First-principles data

- Li2SiGe3As6 in P1: PET-MAD-S 1.6 (machine-learned potential) isotropic shear modulus μ (Hill approximation) 25.34 GPa, VRH Young's modulus 64.79 GPa, highest phonon frequency at q = 0 for the cell used in the calculation 423.0 1/cm, alloy formation enthalpy from the Imm2 parent compounds LiGe2As3 and LiSi2As3 -1.470 meV atom⁻¹, Poisson's ratio (Voigt–Reuss–Hill average) 0.278, polycrystalline longitudinal sound velocity 4.369 km s⁻¹
- Y3Pt2Zn9 in C2/m, neutral platinum on the zinc site (PtZn) (5-fold site), 28-atom supercell, referenced to the pure elements: r2SCAN meta-GGA defect formation energy -1.14 eV
- ScBiO3 in P21/c, (001) slab, 15.0 Å thin film: HISS calculated band gap 4.57 eV
- NbW3S6Te2 in Cm, neutral sulfur vacancy defect (VS) (site 3 of 6), 24-atom supercell, referenced to the pure elements: r2SCAN+D3(BJ) defect formation energy 3.15 eV
- Sn2SiTe3S in Cm: GGA-PBEsol calculated band gap 0.15 eV
- K2SrCr2O8 in R-3m, neutral oxygen vacancy defect (VO) (2-fold site), 52-atom supercell, referenced to the pure elements: r2SCAN+rVV10 (remark: doubtful: the cell's symmetry or starting geometry may have kept it from a lower structure) defect formation energy 4.24 eV
- Ni3In in Pm-3m: PBEsol+DMFT largest long-lived d-shell local moment in the paramagnetic state 0.196 Bohr magnetons, maximum instantaneous local moment of a d shell 1.000 Bohr magnetons
- K2ScBiTe4 in P2/m, substitutional arsenic impurity at the tellurium site (AsTe) (next to 2 Bi, 3 K and 1 Sc), 1-in-16 replacement: r2SCAN meta-GGA cell parameter a 7.734 Å, cell length b 4.382 Å, unit-cell parameter c 8.542 Å, mean distance between the dopant and its 6 nearest neighbours 3.137 Å, per-atom volume change ΔV/V0 -1.121 %
- NbAu2 in P6/mmm, (10-10) slab, 12.0 Å thin film: r2SCAN meta-GGA mean distance to the closest neighbouring atom 2.717 Å, slab thickness d between the centres of the outermost atoms 10.84 Å, minimum nearest-neighbour distance 2.692 Å
- CsLiMnTe2 in I-4m2, neutral interstitial manganese (Mn_{i}), supercell size: 45 atoms: r2SCAN meta-GGA (remark: not the ground state) total magnetic moment per cell 48 Bohr magnetons, largest on-site spin moment 4.546 Bohr magnetons
- Ga4BNP4 in Cm, (010) slab, 5.4 Å thin film: GGA-PBEsol surface energy γ 0.85 J/m^2
- AgInSSe in I212121, substitutional germanium impurity at the indium site (GeIn), 1-in-8 replacement: HSE06 hybrid DFT calculated widest gap in the density of states around EF 0.813 eV, calculated occupied-unoccupied gap 0.000 eV
- LaAu9Zn3 in P-1, neutral lanthanum on the gold site (LaAu) (12-fold site), supercell size: 26 atoms: r2SCAN meta-GGA DOS within ~0.4 eV of EF 0.345 states/eV per atom
- Ti2NbB4 in Immm, neutral boron vacancy defect (VB) (3-fold site), supercell size: 35 atoms: N12 DOS within ~0.4 eV of EF 0.409 states/eV per atom
- TiNiSi2, (100) film, about 11 Å thick (on the ordered crystal's own axes): GGA-PBEsol calculated band gap 0.00 eV
- Ir7In in Fm-3m, neutral B interstitial, 32-atom cell: HSE06 hybrid DFT DOS within ~0.4 eV of EF 0.550 states/eV per atom
- Hf2Ti3CN4 in I4mm, (110) slab, 4.4 Å thin film: HSE06 hybrid DFT vacuum work function 2.87 eV
- Ba2Au3Ga4Ge in P-4m2, neutral Ge-on-Au antisite (4-fold site), 30-atom cell: r2SCAN meta-GGA mean outward relaxation of the nearest neighbours around the defect 0.021 Å, largest displacement of a host atom 0.064 Å
- La3IrAu in Cmcm: DFT-LDA DOS within ~0.4 eV of EF 0.959 states/eV per atom
- orthorhombic ruthenium diboride, (100) slab, 14.3 Å thin film: r2SCAN meta-GGA surface energy γ 2.70 J/m^2
- FeIr2Pd in R-3m, (11-20) slab, 5.4 Å thin film: vdW-DF vacuum work function 4.68 eV
- Hf4Ni4Al2SbAs in I-4: GGA-PBEsol (remark: doubtful) me* 0.54 mₑ
- Mg3Zn4O7 in Imm2, neutral oxygen vacancy defect (VO) (site 3 of 4), 28-atom supercell, referenced to the pure elements: HSE06 hybrid DFT (remark: doubtful: it includes the strain energy of another functional's geometry) defect formation energy 4.51 eV
- Sr2AlGeAs in P21/m, (100) slab, 14.6 Å thin film: HSE06 hybrid DFT surface energy γ 0.33 J/m^2